{"formula": "AlAu2Cu9", "sg": "P-3m1", "xc": "MS-B86bl", "formation enthalpy [eV per atom]": -0.10}
{"formula": "In2Ga2AlP5 (indium gallium aluminum phosphide)", "sg": "I-4m2", "xc": "HSE06", "remark": "doubtful", "CBM effective mass [mₑ]": 0.19}
{"formula": "LaYPS", "sg": "R3m", "xc": "HSE06", "calculated bandgap energy [eV]": 0.00}
{"formula": "CsLiHfF6 (cesium lithium hafnium fluoride)", "sg": "P312", "xc": "LDA", "average volume per atom [Å³/atom]": 17.0}
{"formula": "Au2In2Sb", "sg": "P-3m1", "case": "-4.5% uniaxial strain along [11-20]", "xc": "LDA", "average volume per atom [Å³/atom]": 22.6}
{"formula": "Ba2N2F", "sg": "C2/c", "case": "+1% biaxial strain in the (001) plane", "xc": "PBEsol", "electronic density of states near the Fermi level (within about 0.2 eV) [states/eV per atom]": 0.396, "strain energy per atom [meV atom⁻¹]": 0.871, "mean in-plane stress σ_∥ (positive = tensile) [GPa]": 0.587}
{"formula": "Zn4SSe2Te", "sg": "P-4m2", "xc": "PBEsol", "CBM effective mass [mₑ]": 0.10}
{"formula": "Sn5MgS4Te2", "sg": "P3m1", "xc": "HSE06", "calculated bandgap energy [eV]": 0.32}